Computed values

At the r²SCAN+rVV10 level, Y4ZnTe3 (Pm-3m) shows a bulk modulus B$_{0}$ of 65 GPa.

According to DFT (PBEsol), ScHfSn (P63/mmc) has a bulk modulus B$_{0}$ of 100 GPa.

According to DFT (PBEsol), niobium vanadium indium carbide (NbVInC) (P-3m1, no. 164) has a bulk modulus B$_{0}$ of 163 GPa.

At the DFT (r2SCAN) level, wurtzite TeZn (P6$_{3}$mc, no. 186) shows a bulk modulus B$_{0}$ of 49 GPa. Measurements on TeZn (F-43m) find a bulk modulus of 50.9 GPa.

According to DFT (r2SCAN), S$_{4}$Sc$_{8}$Se$_{3}$ (C2/m, no. 12) has a bulk modulus B$_{0}$ of 88 GPa.

At the r²SCAN+rVV10 level, lanthanum palladium telluride (La$_{4}$Pd$_{3}$Te) (P6$_{3}$/mmc, no. 194) shows a bulk modulus B$_{0}$ of 64 GPa.

According to DFT (r2SCAN), B$_{4}$C$_{3}$Ni$_{4}$Y$_{3}$ (I4/mmm, no. 139) has a bulk modulus B$_{0}$ of 179 GPa.

According to DFT (r2SCAN), SeSn$_{3}$Te$_{2}$ (P-3m1, no. 164) has a bulk modulus B$_{0}$ of 47 GPa.